Simulation summary

| Compound | Symmetry | System | Functional | Remark | Result |
|---|---|---|---|---|---|
| Zr2GeC | R-3m | - | HSEsol | - | electronic DOS in a window of about ±0.2 eV centered on the Fermi energy 0.371 states/eV per atom; average vF 6.014 10⁵ m/s |
| Pt7Ga | Fm-3m | on the lattice of Rh7Ga | r²SCAN+SOC | doubtful | electronic DOS in a window of about ±0.2 eV centered on the Fermi energy 0.917 states/eV per atom |
| In2CO | P-4m2 | - | DFT-PBEsol | - | electronic DOS in a window of about ±0.2 eV centered on the Fermi energy 0.100 states/eV per atom; Hill shear modulus 45.71 GPa; VRH Young's modulus 120.4 GPa; C11 208.7 GPa; C12 74.33 GPa; C13 92.68 GPa |
| Ti2Mo2Rh | I4/mmm | - | DFT-HSE06 | - | electronic DOS in a window of about ±0.2 eV centered on the Fermi energy 0.261 states/eV per atom |
| infinite-layer LaNiO2 | - | -0.8% biaxial strain in the (001) plane | DFT (LDA) | - | electronic DOS in a window of about ±0.2 eV centered on the Fermi energy 0.310 states/eV per atom; average vF 4.964 10⁵ m/s; maximum atom-resolved spin moment 0.000 μ_B |
| In2Al | C2/m | on the lattice of In2Sn | DFT-PBEsol | doubtful | electronic DOS in a window of about ±0.2 eV centered on the Fermi energy 0.500 states/eV per atom |
| W2Ru3Ir3 | Amm2 | - | DFT-r2SCAN | - | electronic DOS in a window of about ±0.2 eV centered on the Fermi energy 0.470 states/eV per atom |
| Hf3P4 | R-3m | - | HISS | doubtful | electronic DOS in a window of about ±0.2 eV centered on the Fermi energy 0.278 states/eV per atom |
| Hf4Si3Ge | Pm | on the lattice of Pt4Si3Ge | r²SCAN+SOC | - | electronic DOS in a window of about ±0.2 eV centered on the Fermi energy 0.250 states/eV per atom |
| Pb2GeSi | P3m1 | - | DFT (LDA) | - | electronic DOS in a window of about ±0.2 eV centered on the Fermi energy 0.372 states/eV per atom |
| Ti6Ga2As | P-62m | - | DFT-PBEsol | - | electronic DOS in a window of about ±0.2 eV centered on the Fermi energy 0.802 states/eV per atom; Hill shear modulus 74.35 GPa; VRH Young's modulus 188.8 GPa; C11 237.1 GPa; C12 84.04 GPa; C13 100.6 GPa |
| ordered MoGe0.5Si1.5 | Cm | - | r²SCAN+SOC | - | electronic DOS in a window of about ±0.2 eV centered on the Fermi energy 0.075 states/eV per atom |